DFT results

| formula | system | theory | remark | H − H(separated reactants) at 298 K [kJ mol⁻¹] |
|---|---|---|---|---|
| post-reaction complex of the abstraction RhF$_6$ + SiCl$_3$ → RhF$_5$ + SiCl$_3$F in the gas phase | total spin 1 | PBE0-D3(BJ)//ωB97X-D3(BJ) | not checked against measurements | -491.7 |
| intermediate formed when TiBr$_4$ undergoes gas-phase ligand exchange with TiCl$_4$ to yield TiBr$_3$Cl and TiBrCl$_3$ | singlet spin state, old bonds retained alongside the new | ωB97M-V//ωB97X-D3(BJ) | not checked against measurements | 27.8 |
| TaCl$_5$···GeH$_3$ pre-reaction complex for gas-phase abstraction leading to TaCl$_4$ + GeH$_3$Cl | multiplicity = 2 | PBE0-D3(BJ)//ωB97X-D3(BJ) | not checked against measurements; strong spin-orbit coupling is left out | -37.9 |
| reactant complex of the gas-phase silylation Cu(acac)2 + SiH2Cl2 → Cu(SiHCl2)(acac) + Hacac | doublet; Hacac: acetylacetone (enol), acac: acetylacetonate | ωB97M-V//ωB97X-D3(BJ) | not checked against measurements | -26.8 |
| pre-reactive complex for the protonolysis reaction Al(OH)$_2$Cl + H$_2$O → Al(OH)$_3$ + HCl in the gas phase | 2S+1 = 1 | ωB97M-V//ωB97X-D3(BJ) | not checked against measurements | -97.6 |
| reactant complex (RC) for the ligand-exchange reaction MoH$_2$Cl$_2$ + BH$_3$ → MoH$_3$Cl + BH$_2$Cl in the gas phase | total spin 1 | PBE0-D3(BJ)//ωB97X-D3(BJ) | not checked against measurements | -174.2 |
| entrance-channel complex of the protolysis Ti(CH3)Cl3(g) + (CH3)2NNH2(g) → Ti(CH3N(CH3)NH)Cl3(g) + CH4(g) | singlet state | ωB97M-V//ωB97X-D3(BJ) | not checked against measurements | -67.0 |
| reactant complex of the gas-phase insertion Pt(MeCp)(CH3)3 + GeH2 → Pt(GeH2CH3)(MeCp)(CH3)2 | 2S+1 = 1 | r²SCAN-D4//ωB97X-D3(BJ) | not checked against measurements | -140.1 |
| intermediate formed when TiHCl$_3$ undergoes gas-phase ligand exchange with BH$_3$ to yield TiH$_2$Cl$_2$ and BH$_2$Cl | singlet spin state, old bonds retained alongside the new | ωB97M-V//ωB97X-D3(BJ) | not checked against measurements | -84.0 |
| pre-reactive complex for the protonolysis reaction Hf(CH$_3$O)I$_3$ + CH$_3$OH → Hf(CH$_3$O)$_2$I$_2$ + HI in the gas phase | 2S+1 = 1 | PBE0-D3(BJ)//ωB97X-D3(BJ) | not checked against measurements | -79.6 |
| Al(CH$_3$)$_2$Cl·HN(CH$_3$)$_2$ adduct preceding gas-phase protolysis to Al(N(CH$_3$)$_2$)(CH$_3$)Cl and CH$_4$ | 2S+1 = 1 | PW6B95-D3(BJ)//ωB97X-D3(BJ) | not checked against measurements | -130.5 |
| pre-reactive complex for the protonolysis reaction Ga(CH$_3$)$_3$ + PH$_3$ → Ga(CH$_3$)$_2$(PH$_2$) + CH$_4$ in the gas phase | 2S+1 = 1 | PBE0-D3(BJ)//ωB97X-D3(BJ) | not checked against measurements | -35.4 |
| the product complex of the gas-phase protolysis Rh(NH2)F5 + NH3 → Rh(NH2)2F4 + HF | doublet | ωB97M-V//ωB97X-D3(BJ) | not checked against measurements; spin-contaminated | -196.7 |
| the reactant complex of the gas-phase protolysis HfF4 + CH3C(O)OH → Hf(CH3C(O)O)F3 + HF | singlet | r²SCAN-D4//ωB97X-D3(BJ) | not checked against measurements | -108.4 |
| reactant complex (RC) for the ligand-exchange reaction GaH$_2$(CH$_3$) + BH$_3$ → GaH$_3$ + BH$_2$CH$_3$ in the gas phase | 2S+1 = 1 | ωB97M-V//ωB97X-D3(BJ) | not checked against measurements | -141.9 |
| product-side complex on the gas-phase ligand-exchange pathway from MoO(CH$_3$)$_3$Cl + Al(CH$_3$)$_3$ to MoO(CH$_3$)$_4$ + Al(CH$_3$)$_2$Cl | 2S+1 = 1 | r²SCAN-D4//ωB97X-D3(BJ) (ωB97X-V for some structures) | not checked against measurements | -114.9 |